Crystal, Case, Method, Remark, "ε(+2/+1) − E_VBM, a-InGaZnO4 [eV]"
an O vacancy near the interface of amorphous SiO2 on amorphous InGaZnO4, "3.1 Å into the amorphous InGaZnO4 from interface 2, at a site bonded to 1 Ga + 1 In + 1 Zn", DFT-r2SCAN, one site in one model; a metastable level in HSE06; the glass itself may hold the carrier; not converged with the cell's size; a lower structure may be missing; the same calculation in HSE06 missed its lab check, 1.49